According to DFT (r2SCAN), ScSn₂NbO₆ (P4/mmm) has a formation energy of -2.30 eV per atom. At the SevenNet-l3i5 (machine-learned potential) level, PtIrSi₂ (P2₁/m) shows a formation energy of -0.69 eV per atom. According to MACE-MPA-0 (machine-learned potential), La₃TiAl₂O₉ (Cmmm) has a formation energy of -3.43 eV per atom. According to DFT-PBE, InGaTe2 (I4/mcm) (remark: doubtful: it includes the strain energy of another functional's geometry) has a formation energy of -0.37 eV per atom.